Simulation summary

According to r2SCAN+U, Li<sub>6</sub>PuO<sub>6</sub> (R-3m, no. 166) has a magnitude of m<sub>s</sub>(Pu) with SOC of 1.98 Bohr magnetons.